Within DFT (r2SCAN), Co substituting for Cu at the Σ5 (310)[001] symmetric tilt grain boundary in θ-CuAl2 (2.2 solute atoms per nm²) (remark: may include another fault beside the boundary) is found to have a minimum Co-Al distance of 2.32 Å, a minimum Co-Cu distance of 2.35 Å, a QTAIM (Bader) atomic charge of the Co solute of -3.56 e and a normal expansion relative to the clean grain boundary of -0.06 Å.
Within DFT (r2SCAN), Co replacing Al at the Σ = 3 (112)[11̄0] symmetrical tilt grain boundary in Cu3Au-type Al₃Sc (solute concentration per unit boundary area: 0.61 nm⁻²) is found to have a minimum Co-Al distance of 2.52 Å, a minimum Co-Sc distance of 2.70 Å and a normal expansion relative to the clean grain boundary of -0.03 Å.